PBE+D3(BJ) run on 3R-MoSSe (R3m), 2D sheet, layer count 1 finished: cleaving energy = 0.57 J/m²